aqueous SiF₃-OSiF₃ + HF₂⁻ reaction (Si–O cleavage, SiO₂ cluster model), associative attack at 1 molar etchant, with 3 more water molecules included explicitly | r2SCAN-D4/SMD//B3LYP-D4 (remark: this method missed its lab check) | Gibbs energy of the first intermediate relative to the separated reactants (adduct, 25 °C): -41.1 kJ/mol | Gibbs energy of the second transition state relative to the separated reactants (Si-F forms and H transfer, 25 °C): -36.7 kJ/mol | Gibbs energy of the second intermediate relative to the separated reactants (adduct, 25 °C): -65.3 kJ/mol | Gibbs energy of the third transition state relative to the separated reactants (Si-O breaks and H transfer, 25 °C): -50.0 kJ/mol | Gibbs energy of the product complex relative to the separated reactants (25 °C): -73.7 kJ/mol
the aqueous cleavage of the Ga-O bond of Ga(OH)2(H2O)-OIn(OH)2(H2O) (a cluster model of an oxide of In, Ga, Zn or Sn, such as IGZO or ITO) by HF2⁻, 3 further explicit waters, etchant at 1 mol/L, a path on which the metal first binds the new group | ωB97M-V/C-PCM//B3LYP-D4 (remark: this method missed its lab check; includes the metal's uptake of water; the metal may hold too few waters; forms with a further bridge, which can be much lower, were left out) | Gibbs energy of the first intermediate relative to the separated reactants (with the bond whole and a new group other than water on the metal, 25 °C): -78.2 kJ/mol | Gibbs energy of the second transition state relative to the separated reactants (Ga-F forms, 25 °C): -62.4 kJ/mol | Gibbs energy of the second intermediate relative to the separated reactants (with the bond whole and a new group other than water on the metal, 25 °C): -91.4 kJ/mol